Simulation summary

hexagonal BN, Al_B–O_N center, at the measured lattice, charge +1
functional: r²SCAN
remark: such values missed their lab check, which had only other elements
initial-state B 1s binding-energy shift from the perfect crystal (mean over 2 atoms 2.0 Å from the defect's centre): 2.17 eV
initial-state B 1s binding-energy shift from the perfect crystal (one atom 2.7 Å from the defect's centre, the lower in value of 2 sorts there): 0.60 eV
initial-state B 1s binding-energy shift from the perfect crystal (one atom 2.7 Å from the defect's centre, the higher in value of 2 sorts there): 1.58 eV
initial-state B 1s binding-energy shift from the perfect crystal (mean over 2 atoms 3.3 Å from the defect's centre, the lower in value of 2 sorts there): 0.45 eV
initial-state B 1s binding-energy shift from the perfect crystal (mean over 2 atoms 3.3 Å from the defect's centre, the higher in value of 2 sorts there): 1.53 eV